1. ThSnBr6 (P-6): r2SCAN+rVV10 E_form -1.53 eV/atom
2. Ba3Ca2ThSi3 (P4/nmm, tetragonal): PBE E_form -0.37 eV/atom